compound, symmetry, theory, remark, energy of mixing from Sb8Se5S7 and Sb8Te5S7 in the Pm structure [meV/atom]
Sb8TeSe4S7, Pm, LDA, doubtful: it includes the strain energy of another functional's geometry, 1.862